DFT results

Q: What does harmonic transition-state theory on rev-vdW-DF2 give for the reaction NHNH* → 2 NH* on Mo(110) (remark: this method missed its lab check on barriers)?
A: The log10 of the forward rate constant in s⁻¹ (200 °C) is 11.5, the log10 of the forward rate constant in s⁻¹ (300 °C) is 11.9, the log10 of the forward rate constant in s⁻¹ (400 °C) is 12.1, the log10 of the backward rate constant in s⁻¹ (300 °C, per site at unit coverages) is -10.3 and the log10 of the reaction probability per collision from the gas (300 °C) is 0.0.

Task: estimate the transition-state theory on ωB97M-V//r2SCAN+rVV10 result for the reaction Hf(NMe2)4 → HfC8H24N4(H)* (in which the surface's O-H bond parts, with what it took from the surface in brackets; Hf(NMe2)4 = tetrakis(dimethylamido)hafnium) at a full inhibitor layer of methanesulfonic acid (bound by MeSO3H + OH* → CH3SO3* + H2O; 4.2 per nm²), less one molecule per cell, on non-crystalline HfO2 with 6.7 surface OH groups per square nanometer (1.19 nm² cell, gas at 10 Pa) (remark: not checked against measurements; one patch of a glass that a learned potential made; the product can fall back, so it assumes a further step that takes 1 s; the reference layer relaxed to a lower form; with estimated vibrations).
Answer: log10 of the net rate per site in s⁻¹, ignoring competing reactions (150 °C) -5.1, log10 of the net rate per site in s⁻¹, ignoring competing reactions (250 °C) -8.1 and log10 of the net rate per site in s⁻¹, ignoring competing reactions (350 °C) -10.1

Q: What does binary-encounter-Bethe (BEB) theory on Hartree-Fock orbitals with an ωB97M-V threshold give for gaseous RuCl(NH2) (name: amidochlororuthenium) (remark: not checked against measurements; its ionization threshold is unsure; Hartree-Fock's electronic state may differ from DFT's)?
A: The total electron-impact ionization cross section at 70 eV is 10.8 Å², the total electron-impact ionization cross section at 100 eV is 10.6 Å², the total electron-impact ionization cross section at 200 eV is 8.48 Å², the total electron-impact ionization cross section at 500 eV is 5.04 Å² and the total electron-impact ionization cross section at 1000 eV is 3.07 Å².

Q: What does transition-state theory on r2SCAN+rVV10 give for the reaction N-H* + RuO4 → N-RuO3(OH)* on TiN(111) fully covered by NH groups sitting where the next N atoms would be (0.93 nm² cell, gas at 10 Pa) (remark: this method missed its lab check on sticking probabilities; a structure isn't fully relaxed; includes a rearrangement of the surface)?
A: The Arrhenius activation energy of the reaction from the adsorbed state (250 °C) is 0.57 eV, the log10 of the prefactor of the reaction from the adsorbed state in s⁻¹ (250 °C) is 12.2, the log10 of the rate constant of the reaction from the adsorbed state in s⁻¹ (250 °C) is 6.7 and the log10 of the forward rate per site in s⁻¹, ignoring the reverse reaction (250 °C) is 4.3.

Q: What does rev-vdW-DF2 with spin-orbit coupling give for a 5-layer stack of BN in Ab Ca Ac Ca Ac stacking (sites lettered from the bottom, anions in capitals) (remark: not checked against measurements)?
A: The conduction band minimum relative to the vacuum above (at M) is -1.799 eV, the share of the conduction band minimum on layer 1 from the bottom is 6 %, the share of the conduction band minimum on layer 2 from the bottom is 21 %, the share of the conduction band minimum on layer 3 from the bottom is 37 %, the share of the conduction band minimum on layer 4 from the bottom is 28 % and the share of the conduction band minimum on layer 5 from the bottom is 7 %.

Q: What does HSE06-D3(BJ) on r2SCAN+rVV10 geometries give for a single O2 molecule on suspended graphene with a one-ring hexavacancy whose 6 edge carbons are substituted by nitrogen (remark: r2SCAN+rVV10 missed its lab check on the few such cases measured; one such state, which may not be the lowest)?
A: The energy relative to the free gas (dissociated and chemisorbed) is 0.388 eV.

Q: What does HSE06 ΔSCF on r2SCAN geometries give for an O atom (of a hydroxyl; neighbours In at 2.14 Å (which has 6 O), Zn at 2.21 Å (6 O); H at 0.981 Å; 0.98 Å from the defect) at interstitial H (charge +1; as a hydroxyl; nearest metals Zn at 2.5 Å, Zn at 2.5 Å, In at 2.6 Å, In at 2.8 Å and In at 3.1 Å) in a-InGaZnO4 (remark: a learned potential made the glass; includes a lasting rearrangement of the glass; without the cell's charged background, about 0.2 eV higher per unit of positive charge)?
A: The core-level O 1s binding-energy shift (relative to its element's mean in the defect-free film) is 0.79 eV.

Task: estimate the r2SCAN with semicore states result for an O atom (bonded to 2 In and 1 Ga at 1.88 to 2.12 Å) in amorphous In-Ga oxide (In:Ga = 3:1) (defect-free, quenched sample 3) (remark: such values missed their lab check; a learned potential made the glass).
Answer: quadrupole coupling C_Q of ¹⁷O -3.93 MHz